| compound | symmetry | system | functional | remark | result | lab value |
|---|---|---|---|---|---|---|
| MgSnAs2 | R3m | - | PBEsol | - | formation energy -0.22 eV atom⁻¹ | - |
| PdTeSe | P3m1 | - | PBEsol | - | unit-cell edge length a 3.899 Å; length of lattice vector c 4.878 Å | - |
| orthorhombic cadmium monoantimonide(010) slab | Pbca | 8.3 Å thick film | HSE06 | - | EA 3.63 eV | - |
| antifluorite dilithium telluride(111) slab | - | 7.4 Å thick film | PBEsol | - | surface energy per unit area 0.27 J/m^2 | - |
| tetragonal WZrTe$_{8}$(110) slab | P422 | 13.7 Å thick film | PBEsol | - | surface energy per unit area 0.27 J/m^2 | - |
| rhombohedral LaGaO3 | R-3c | - | PBEsol | - | unit-cell edge length a 5.526 Å; length of lattice vector c 13.27 Å | a = 5.579, c = 13.54 Å (high-temperature, LaAlO3 type, high-temperature phase, hexagonal axes) |
| monoclinic Al$_{3}$Ga$_{2}$ScN$_{6}$ | Cm | neutral N monovacancy (site 2 of 6), 36-atom supercell | LDA | - | theoretical largest gap near E$_{F}$ 2.079 eV; theoretical HOMO-LUMO energy gap ΔE$_{HL}$ 0.000 eV | - |
| In2GaAlO6 | R3, rhombohedral | neutral Ga_In (site 1 of 2), 40-atom cell, from the pure elements | AM05 | doubtful: it includes the strain energy of another functional's geometry | defect formation energy -0.43 eV | - |
| orthorhombic Pt$_{3}$Si$_{2}$ | Cmcm | - | PET-OMat-S (machine-learned potential) | - | Θ$_{D}$ (elastic) 304.1 K | - |
| tetragonal bismuthyl bromide | P4/nmm | isolated sheet, 2L | PBEsol+D3 | - | VBM depth below vacuum 7.00 eV | BiOBr (P4/nmm): ionisation energy 5.94 eV (as-prepared powder, UPS) |
| monoclinic GeSiAs$_{2}$O(010) slab | Cc | 9.5 Å thick film | AM05 | - | E$_{vac}$ − E$_{F}$ 4.98 eV | - |
| orthorhombic Hf$_{2}$MgO$_{5}$(001) slab | Cmcm | 10.5 Å thick film | PBE | - | VBM depth below vacuum 5.43 eV | - |
| ScNbC2 | R-3m | (11-20) surface, 6.4 Å film | PBE | - | average nearest-neighbor distance 2.091 Å; slab thickness between the outermost nuclei 4.737 Å; minimum distance between any two atoms 2.031 Å | - |
| cubic ordered Hf$_{0.75}$Ti$_{0.25}$N | Pm$\bar{3}$m | Ti-site vanadium, sublattice concentration 1/4 | PBE | doubtful | substitution energy E$_{sub}$ 1.38 eV | - |
| trigonal SbTe$_{2}$ | P$\bar{3}$m1 | neutral Sb monovacancy, 27-atom simulation cell, Te-rich chemical potentials | WC | doubtful: it includes the strain energy of another functional's geometry | defect formation energy 1.24 eV | - |
| trigonal TiZrS$_{3}$Se | P3m1 | S-site As (site 2 of 3), sublattice concentration 1/12 | r2SCAN | doubtful: it includes the strain energy of another functional's geometry | substitution energy E$_{sub}$ 2.62 eV | - |